DFT results

At the r2SCAN meta-GGA level, MnV11N6H2 [Cm] (remark: the magnetic order is undecided) shows a magnetization M of 0.2 μB per atom.
According to r2SCAN meta-GGA, MgAu3Al5 [C2/c] has a magnetization M of 0.0 μB per atom.
At the r2SCAN meta-GGA level, D022 TiAl3 shows a magnetization M of 0.0 μB per atom.
At the r2SCAN meta-GGA level, NiZrWN4 [P2/c] shows a magnetization M of 0.0 μB per atom.
According to r²SCAN+rVV10, Bi2VTe5 [P-1] (remark: the magnetic order is undecided) has a magnetization M of 0.2 μB per atom.
At the r²SCAN+U level, BiCrGeO5 [Pbam] shows a magnetization M of 0.0 μB per atom.
According to r2SCAN meta-GGA, In3C2F [P-1] has a magnetization M of 0.0 μB per atom.
At the r2SCAN meta-GGA level, Pt2ZnGa [I4/mmm] shows a magnetization M of 0.0 μB per atom.
According to r2SCAN meta-GGA, Sc2Ta3Ir5 [P-3m1] has a magnetization M of 0.0 μB per atom.
At the r²SCAN+U level, FeSbO4 [P-42_1m] shows a magnetization M of 0.0 μB per atom.
According to r2SCAN meta-GGA, PdOs2O6 [Immm] has a magnetization M of 0.0 μB per atom.
According to r2SCAN meta-GGA, Ni2Pd3Ag [P4/mmm] (remark: the magnetic order is undecided) has a magnetization M of 0.0 μB per atom.
According to r2SCAN meta-GGA, BaFe2S4 [I422] has a magnetization M of 0.0 μB per atom.
According to r²SCAN+U+rVV10, CoSnF4 [P21] has a magnetization M of 0.0 μB per atom.
According to r²SCAN+rVV10, Li26AgBi9 [P6_3/mcm] has a magnetization M of 0.0 μB per atom.
According to r²SCAN+rVV10, LiInTe2 [P-4m2] has a magnetization M of 0.0 μB per atom.
At the r2SCAN meta-GGA level, Ge2B2O7 [C2] shows a magnetization M of 0.0 μB per atom.
At the r²SCAN+U level, GaV2O4 [I41/amd] shows a magnetization M of 0.0 μB per atom.
At the r2SCAN meta-GGA level, HgSnAs2 [Pmma] shows a magnetization M of 0.0 μB per atom.
At the r2SCAN meta-GGA level, Au3IrOF4 [P-1] shows a magnetization M of 0.0 μB per atom.
At the r2SCAN meta-GGA level, CaV2S3 [R-3c] shows a magnetization M of 0.0 μB per atom.
At the r2SCAN meta-GGA level, NaCaY2Mn2Zr2O12 [P1] shows a magnetization M of 0.3 μB per atom.
At the r2SCAN meta-GGA level, Fe6Ir7Ga [R-3] shows a magnetization M of 0.0 μB per atom.
According to r²SCAN+rVV10, BiTeS4 [C2] has a magnetization M of 0.0 μB per atom.
At the r2SCAN meta-GGA level, Zn4CO [P21] shows a magnetization M of 0.0 μB per atom.
At the r²SCAN+rVV10 level, ZrWTe4 [P-6m2] shows a magnetization M of 0.0 μB per atom.
According to r2SCAN meta-GGA, Sc2ReOs5B2 [P4/mbm] has a magnetization M of 0.0 μB per atom.
At the r²SCAN+rVV10 level, MgTaSbO6 [Pna2_1] shows a magnetization M of 0.0 μB per atom.
At the r2SCAN meta-GGA level, Na2Zr2As2O [I4/mmm] shows a magnetization M of 0.0 μB per atom.
According to r²SCAN0, SiO2 [Ia-3] has a magnetization M of 0.0 μB per atom.
According to r2SCAN meta-GGA, ZrNi4Ag [F-43m] (remark: the magnetic order is undecided) has a magnetization M of 0.0 μB per atom.
According to r²SCAN+rVV10, MnRh3Sb4 [Pmna] has a magnetization M of 0.0 μB per atom.